r²SCAN+rVV10 gives a (110)-oriented surface of Th4AlGe (space group I422) a specific surface energy of 1.60 J/m2.

r²SCAN+rVV10 predicts that a (10-17)-oriented surface of Ag2MoCl6 (space group R-3) has a specific surface energy of 0.26 J/m2.

r²SCAN predicts that a (114)-oriented surface of D023 Pd3In has a specific surface energy of 1.32 J/m2.

r²SCAN predicts that the (001) surface of Cu2HgGeTeSe3 (space group Cm) has a specific surface energy of 0.30 J/m2.

r²SCAN gives a (110)-oriented surface of bismuth trioxide (space group Pccn) a specific surface energy of 0.20 J/m2.

r²SCAN predicts that a (001)-oriented surface of Ta5W2 (space group I4/mmm) has a specific surface energy of 2.97 J/m2.

r²SCAN gives a (011)-oriented surface of Sc5SbSe4 (space group Immm) a specific surface energy of 0.66 J/m2.

r²SCAN+rVV10 gives a (100)-oriented surface of GaAl4Sb5 (space group I-4) a specific surface energy of 0.84 J/m2.